We ran r2SCAN+D3(BJ) on AlGeSe (R-3m, #166) and found that its E_f is -0.57 eV atom⁻¹.
We ran DFT (r2SCAN) on magnesium carbodiimide (MgCN2) (P6_3/mmc, #194) (-3.6% uniaxial strain along [1-100]) and found that its computed minimum direct band gap is 4.357 eV.